Calculated properties

Task: estimate the r2SCAN meta-GGA result for HgPm4Se3 (I4/mmm).
Answer: G 39 GPa and Young's modulus of elasticity 100 GPa